When TaNb3C4 in Pm-3m is calculated with SevenNet-0 (machine-learned potential), the longitudinal wave velocity of the polycrystalline aggregate is 7.232 km/s, the polycrystalline shear wave velocity is 3.830 km/s and the θ$_{D}$^el is 566.6 K.

When Pt$_{3}$Ag$_{2}$Cu in P$\bar{3}$m1 (uniaxial strain ε = +1% along [11$\bar{2}$0]) is calculated with EAM (force field) (remark: without LO-TO splitting), the ω$_{max}$(Γ) is 234 cm^-1.